{"compound": "O_i near the SiO₂/GaN(1-100) interface", "system": "0.7 Å into the amorphous SiO2 from interface 1, bonded to 2 Ga + 1 Si at charge +2, bonded to 1 Ga + 1 Si at charge -2", "method": "DFT-r2SCAN", "remark": "one site in one model; includes a wider rearrangement of the stack; the defect moves or rebonds away from this site; the same calculation in HSE06 missed its lab check", "transition level above valence band of GaN (+2/+1) [eV]": 0.42, "transition level above valence band of GaN (+1/0) [eV]": 0.55}
{"compound": "N vacancy near the interface of Si₃N₄ deposited on the polar faces of GaN", "system": "0.8 Å into the GaN from interface 2, the N face, (000-1), of GaN against Si3N4, at a site bonded to 3 Ga + 1 Si", "method": "HISS", "remark": "one site in one model; a metastable level in HSE06; not converged with the cell's size; the same calculation in HSE06 missed its lab check", "transition level above valence band of GaN (0/-1) [eV]": 2.16}
{"compound": "V_O near the Al₂SiO₅/GaN(0001) interface", "system": "4.8 Å into the amorphous Al2SiO5 from interface 2, the N face, (000-1), of GaN against Al2SiO5, at a site bonded to 3 Al", "method": "DFT-r2SCAN", "remark": "one site in one model; one charge is only metastable; includes a wider rearrangement of the stack; not converged with the cell's size; a lower structure may be missing; the same calculation in HSE06 missed its lab check", "transition level above valence band of GaN (+2/+1) [eV]": 4.46, "transition level above valence band of GaN (+2/0) [eV]": 3.46}